Formula & System & Theory & Remark & Mean length of the stretching bonds [Å] \\
\hline
hydroxylated (101) face of α-cristobalite SiO2 with 4.9 OH nm⁻² present as single silanols & band of the Si-O stretch of OH bonded to Si (mixed with the motion of the slab's own bonds; the higher in wavenumber of 2 such; 2 modes per cell) at the reacting site after the step O-SiMe3* + AlMe3 → O-AlMe2* + SiMe4 (earlier: SiMe3(NMe2) binds at O-H and loses NMe2 as HNMe2), cell area 1.6 nm² & rev-vdW-DF2 & the product may have lower forms & 1.632 \\